## cubic TiMnFePt (F-43m), +2.25% biaxial strain in the (001) plane
GGA-PBEsol results
volume: 13.6 Å³ per atom